Calculated properties

compound & symmetry & case & method & remark & principal ⁹¹Zr hyperfine value (smallest in size) [MHz] & principal ⁹¹Zr hyperfine value (middle in size) [MHz] & principal ⁹¹Zr hyperfine value (largest in size) [MHz] \\
\hline
monoclinic zirconia & No. 14 & (Ta_Zr + La_Zr) complex, charge +1, spin 1/2, about C1 symmetry, nucleus: Zr with 7 O at 2.01 to 2.38 Å, 2.22 Å from the atom with the most spin & HSE06 & hardly checked against measurements for such a metal; a lower, rearranged state exists; the isotropic part is numerically unsure by about 3 MHz; the isotropic part lacks core polarization & -2.22 & 4.04 & 4.29 \\